## AlRh (Pm3̄m, cubic), vacancy-mediated molybdenum diffusion, on Al's site, paired with a vacancy of Al, rich limits set by the pure elements or spontaneous vacancies, ignoring other compounds
optB86b-vdW on r2SCAN geometries results
remark: the same calculation in r2SCAN missed its lab check; diffusion in real samples may be far faster
activation energy of diffusion with equilibrium vacancies, Rh-rich: 2.85 eV
activation energy of diffusion with equilibrium vacancies, Al-rich: 4.58 eV

## Ta (Im3̄m, cubic), vacancy-mediated potassium diffusion, on Ta's site, paired with a vacancy of Ta
RPBE on r2SCAN geometries results
remark: the same calculation in r2SCAN missed its lab check on differences between solutes; may not be converged with the cell's size
Q with thermal equilibrium vacancies: 2.71 eV
Q at fixed vacancy concentration: -0.24 eV

## CMo (P6̄m2, hexagonal), vacancy-mediated beryllium diffusion, on Mo's site, paired with a vacancy of Mo, rich limits set by the pure elements or spontaneous vacancies, ignoring other compounds
PBEsol on r2SCAN geometries results
remark: the same calculation in r2SCAN missed its lab check; diffusion in real samples may be far faster
activation energy of diffusion with equilibrium vacancies, Mo-rich: 8.54 eV
activation energy of diffusion with equilibrium vacancies, C-rich: 8.09 eV

## AlRu (Pm3̄m, cubic), vacancy-mediated bismuth diffusion, on Al's site, paired with a vacancy of Al, rich limits set by the pure elements or spontaneous vacancies, ignoring other compounds
PBEsol on r2SCAN geometries results
remark: the same calculation in r2SCAN missed its lab check; a structure wasn't relaxed in its final electronic state; an upper bound; the vacancy wasn't relaxed in its final electronic state; diffusion in real samples may be far faster
activation energy of diffusion with equilibrium vacancies, Ru-rich: 5.43 eV
activation energy of diffusion with equilibrium vacancies, Al-rich: 6.68 eV

## Si₂Ti (Cmcm, orthorhombic), vacancy-mediated platinum diffusion, on Si's site, paired with a vacancy of Si, axes a < c < b, rich limits set by the pure elements or spontaneous vacancies, ignoring other compounds
r2SCAN meta-GGA results
remark: this method missed its lab check; diffusion in real samples may be far faster
activation energy of diffusion with equilibrium vacancies, Ti-rich: 1.59 eV
activation energy of diffusion with equilibrium vacancies, Si-rich: 2.30 eV

## CW₂ (P3̄1m, trigonal), vacancy-mediated tantalum diffusion, on W's site, paired with a vacancy of W, rich limits set by the pure elements or spontaneous vacancies, ignoring other compounds
r2SCAN meta-GGA results
remark: this method missed its lab check; diffusion in real samples may be far faster
activation energy of diffusion with equilibrium vacancies, W-rich: 4.44 eV
activation energy of diffusion with equilibrium vacancies, C-rich: 4.40 eV

## IrSi (Pnma, orthorhombic), vacancy-mediated titanium diffusion, on Ir's site, paired with a vacancy of Ir, axes b < a < c, rich limits set by the pure elements or spontaneous vacancies, ignoring other compounds
optB86b-vdW on r2SCAN geometries results
remark: the same calculation in r2SCAN missed its lab check; an upper bound; diffusion in real samples may be far faster
activation energy of diffusion with equilibrium vacancies, Ir-rich: 4.40 eV
activation energy of diffusion with equilibrium vacancies, Si-rich: 3.10 eV

## RuSi (Pm3̄m, cubic), vacancy-mediated cadmium diffusion, on Si's site, paired with a vacancy of Si, rich limits set by the pure elements or spontaneous vacancies, ignoring other compounds
optB86b-vdW on r2SCAN geometries results
remark: the same calculation in r2SCAN missed its lab check; may not be converged with the cell's size; diffusion in real samples may be far faster
activation energy of diffusion with equilibrium vacancies, Ru-rich: 2.10 eV
activation energy of diffusion with equilibrium vacancies, Si-rich: 2.70 eV

## TaN (P-62m), Zr migration by the vacancy mechanism, on Ta's site, paired with a vacancy of Ta, rich limits set by the pure elements or spontaneous vacancies, ignoring other compounds
r2SCAN meta-GGA results
remark: this method missed its lab check; may not be converged with the cell's size; diffusion in real samples may be far faster
activation energy of diffusion with equilibrium vacancies, Ta-rich: 6.56 eV
activation energy of diffusion with equilibrium vacancies, N-rich: 3.86 eV

## AlOs (Pm3̄m, cubic), vacancy-mediated antimony diffusion, on Al's site, paired with a vacancy of Al, rich limits set by the pure elements or spontaneous vacancies, ignoring other compounds
r2SCAN meta-GGA results
remark: this method missed its lab check; an upper bound; diffusion in real samples may be far faster
activation energy of diffusion with equilibrium vacancies, Os-rich: 5.97 eV
activation energy of diffusion with equilibrium vacancies, Al-rich: 6.85 eV

## Al₃Ni₂ (P3̄m1, trigonal), vacancy-mediated aluminum self-diffusion, self-diffusion, rich limits set by the pure elements or spontaneous vacancies, ignoring other compounds
optB86b-vdW on r2SCAN geometries results
remark: the same calculation in r2SCAN missed its lab check; diffusion in real samples may be far faster
activation energy of diffusion with equilibrium vacancies, Ni-rich: 2.49 eV
activation energy of diffusion with equilibrium vacancies, Al-rich: 3.52 eV

## Mo2C (Pbcn), Ti migration by the vacancy mechanism, on Mo's site, paired with a vacancy of Mo, axes a < c < b, rich limits set by the pure elements or spontaneous vacancies, ignoring other compounds
r2SCAN meta-GGA results
remark: this method missed its lab check; diffusion in real samples may be far faster
activation energy of diffusion with equilibrium vacancies, Mo-rich: 5.17 eV
activation energy of diffusion with equilibrium vacancies, C-rich: 4.92 eV

## Ni₂Si (Pnma, orthorhombic), vacancy-mediated yttrium diffusion, on Ni's site, paired with a vacancy of Ni, axes b < a < c, rich limits set by the pure elements or spontaneous vacancies, ignoring other compounds
RPBE on r2SCAN geometries results
remark: the same calculation in r2SCAN missed its lab check; an upper bound; diffusion in real samples may be far faster
activation energy of diffusion with equilibrium vacancies, Ni-rich: 2.09 eV
activation energy of diffusion with equilibrium vacancies, Si-rich: 1.32 eV

## NV (P6̄m2, hexagonal), vacancy-mediated gallium diffusion, on N's site, paired with a vacancy of N, rich limits set by the pure elements or spontaneous vacancies, ignoring other compounds
optB86b-vdW on r2SCAN geometries results
remark: the same calculation in r2SCAN missed its lab check; a structure wasn't relaxed in its final electronic state; an upper bound; diffusion in real samples may be far faster
activation energy of diffusion with equilibrium vacancies, V-rich: 3.85 eV
activation energy of diffusion with equilibrium vacancies, N-rich: 6.58 eV

## Al₂Pt (Fm3̄m, cubic), vacancy-mediated scandium diffusion, on Al's site, paired with a vacancy of Al, rich limits set by the pure elements or spontaneous vacancies, ignoring other compounds
optB86b-vdW on r2SCAN geometries results
remark: the same calculation in r2SCAN missed its lab check; diffusion in real samples may be far faster
activation energy of diffusion with equilibrium vacancies, Pt-rich: 1.76 eV
activation energy of diffusion with equilibrium vacancies, Al-rich: 3.09 eV

## NTi (Fm3̄m, cubic), vacancy-mediated osmium diffusion, on Ti's site, paired with a vacancy of Ti, rich limits set by the pure elements or spontaneous vacancies, ignoring other compounds
PBEsol on r2SCAN geometries results
remark: the same calculation in r2SCAN missed its lab check; diffusion in real samples may be far faster
activation energy of diffusion with equilibrium vacancies, Ti-rich: 5.97 eV
activation energy of diffusion with equilibrium vacancies, N-rich: 3.43 eV